orthorhombic GaIn₂AsP₂ (#44) by HSE06 hybrid DFT → calculated electronic band gap 1.30 eV
SrAu2AgZn2 (P-3m1) by mBEEF → calculated electronic band gap 0.00 eV
tetragonal Ga₄PAs₂Sb (#115) by DFT-LDA → volume 22.9 Å³/atom
Li3NbO4 (I4/mmm), +0.75% biaxial strain in the (110) plane by GGA-PBEsol → E(ε) − E(0) 0.713 meV per atom, average of the two in-plane principal stresses (tension taken as positive) 1.702 GPa